At the r2SCAN meta-GGA level, Mo3NbTa2 [R-3m, no. 166] shows a room-temperature resistivity of 29 μΩ cm.
At the r2SCAN meta-GGA level, HfNScSn [P-6m2, no. 187] shows a room-temperature resistivity of 23 μΩ cm.
At the r2SCAN meta-GGA level, AgNiZn2 [P4/mmm, no. 123] shows a room-temperature resistivity of 8 μΩ cm.
At the r2SCAN meta-GGA level, AuMg2Sc [F-43m, no. 216] shows a room-temperature resistivity of 27 μΩ cm.